First-principles data

We ran r2SCAN+rVV10 on thallium hexafluorosilicate (Fm$\bar{3}$m, No. 225) and found that its modulus of rigidity (G) is 7 GPa and its Young's modulus is 18 GPa.
When 1T-Sc$_{2}$CCl$_{2}$ (P$\bar{3}$m1, No. 164) is calculated with r2SCAN+rVV10, the modulus of rigidity (G) is 30 GPa and the Young's modulus is 74 GPa.
When AmNiBN (P4/nmm) is calculated with r²SCAN, the modulus of rigidity (G) is 86 GPa and the Young's modulus is 217 GPa.
When ScNbB$_{3}$ (Cmcm, No. 63) is calculated with r²SCAN, the modulus of rigidity (G) is 211 GPa and the Young's modulus is 485 GPa.
We ran r²SCAN on tantalum tetraboride (P6$_{3}$/mmc, No. 194) and found that its modulus of rigidity (G) is 163 GPa and its Young's modulus is 407 GPa.
We ran r²SCAN on Ti$_{2}$VB$_{6}$ (R$\bar{3}$m, No. 166) and found that its modulus of rigidity (G) is 261 GPa and its Young's modulus is 592 GPa.
When strontium tetraborate (C2, No. 5) is calculated with r²SCAN, the modulus of rigidity (G) is 131 GPa and the Young's modulus is 313 GPa.
We ran r2SCAN+U on Pt$_{2}$CrO$_{6}$ (C2/m, No. 12) and found that its modulus of rigidity (G) is 63 GPa and its Young's modulus is 166 GPa.
As measured, Li2Si2O5 (amorphous) has a shear modulus of 30 GPa and a Young's modulus of 81.1 GPa. When lithium disilicate (C2/c, No. 15) is calculated with r²SCAN, the modulus of rigidity (G) is 43 GPa and the Young's modulus is 103 GPa.
When bismuth chloride (P6$_{3}$/m, No. 176) is calculated with r²SCAN, the modulus of rigidity (G) is 8 GPa and the Young's modulus is 21 GPa.
When FeSi-type rhodium silicide is calculated with r²SCAN, the modulus of rigidity (G) is 95.4 GPa and the Young's modulus is 253 GPa.
When MnP-type molybdenum monoarsenide (Pnma, No. 62) is calculated with r²SCAN, the modulus of rigidity (G) is 87 GPa and the Young's modulus is 224 GPa.
We ran r²SCAN on Ni$_{2}$OsIr$_{3}$ (P4/mmm, No. 123) (NSP calculation) and found that its modulus of rigidity (G) is 177 GPa and its Young's modulus is 449 GPa.
We ran r2SCAN+rVV10 on B$_{32}$O$_{27}$S$_{14}$ (P1, No. 1) and found that its modulus of rigidity (G) is 38 GPa and its Young's modulus is 93 GPa.
We ran r²SCAN on GdNi$_{2}$P$_{2}$ (I4/mmm, No. 139) and found that its modulus of rigidity (G) is 91 GPa and its Young's modulus is 229 GPa.
We ran PBE on Ta2ReOs (Fm-3m) and found that its modulus of rigidity (G) is 124.8 GPa and its Young's modulus is 327 GPa.
We ran r²SCAN on NaThAu2Ge2 (P-3m1) and found that its modulus of rigidity (G) is 25 GPa and its Young's modulus is 63 GPa.
In the lab, Ni (Fm-3m) shows a shear modulus of 75.8 GPa (polycrystal, 293 K, soft) and a Young's modulus of 214 GPa (293 K). We ran r²SCAN on hcp nickel and found that its modulus of rigidity (G) is 91 GPa and its Young's modulus is 240 GPa.
When Gd$_{2}$NiCu (Amm2, No. 38) is calculated with r²SCAN, the modulus of rigidity (G) is 20 GPa and the Young's modulus is 55 GPa.
We ran PBE on Nb$_{3}$B$_{8}$ (C2/m, No. 12) and found that its modulus of rigidity (G) is 220 GPa and its Young's modulus is 511 GPa.
We ran r²SCAN on La$_{2}$Rh$_{3}$Si (R$\bar{3}$m, No. 166) (NSP calculation) and found that its modulus of rigidity (G) is 37 GPa and its Young's modulus is 102 GPa.
When K2AgCuO4 (Amm2) is calculated with r2SCAN+rVV10, the modulus of rigidity (G) is 18 GPa and the Young's modulus is 46 GPa.
When Mg$_{2}$RuB$_{2}$ (Immm, No. 71) is calculated with r²SCAN, the modulus of rigidity (G) is 98 GPa and the Young's modulus is 242 GPa.
When GdPt$_{5}$ (F$\bar{4}$3m, No. 216) is calculated with PBE, the modulus of rigidity (G) is 70 GPa and the Young's modulus is 187 GPa.